DFT results

diamond cubic silicon, carbon interstitial defect adjacent to a tellurium substitutional, spin magnetic moments of 1 and 0 μB in charge states +1 and 0, respectively
functional: DD-r2SCAN + one-dimensional multiphonon theory with HSE06 coupling
remark: from an extrapolated curve; other routes probably dominate; such values missed their lab check badly, and real capture can be far faster
σ_n (direct multiphonon, 300 K, q = +1): 7e-21 cm²
hole capture cross-section σ_p at room temperature via direct multiphonon emission, defect charge q = 0 before capture: 4.7e-21 cm²